DFT (PBE) gives CoNiSi₄ (No. 123) (ε_biax = +3% in the (001) plane) a calculated band gap of 0.00 eV. rev-vdW-DF2 gives AgInClBr (Amm2) (-1% uniaxial strain along [100]) a largest Ag–ligand distance in the first coordination shell of 2.853 Å.